{"formula": "Y2Pd2Ga", "sg": "Immm, No. 71", "xc": "r²SCAN", "resistivity–mean free path product along the worst axis [×10⁻¹⁶ Ω m²]": 32.4}